{"formula": "PbCd2S2Se", "sg": "No. 36", "xc": "r²SCAN", "energy of formation [eV/atom]": -0.7}
{"formula": "MoRh", "sg": "No. 10", "xc": "r²SCAN", "energy of formation [eV/atom]": -0.2}
{"formula": "ScSe", "sg": "P63/mmc", "xc": "r²SCAN+rVV10", "remark": "doubtful: it includes the strain energy of another functional's geometry", "energy of formation [eV/atom]": -1.8}
{"formula": "NaInS2", "sg": "No. 166", "xc": "r²SCAN+D3(BJ)", "remark": "doubtful: it includes the strain energy of another functional's geometry", "energy of formation [eV/atom]": -1.2}
{"formula": "SrSc3Zn2", "sg": "P4/mmm", "xc": "r²SCAN", "energy of formation [eV/atom]": -0.1}
{"formula": "Be2Hg4Se5Te", "sg": "No. 156", "xc": "PET-OMAD-S (machine-learned potential)", "energy of formation [eV/atom]": -0.2}
{"formula": "NaBaSb", "sg": "No. 216", "xc": "r²SCAN", "energy of formation [eV/atom]": -1.0}
{"formula": "In4AlP4As", "sg": "No. 44", "xc": "r²SCAN+SOC", "energy of formation [eV/atom]": -0.4}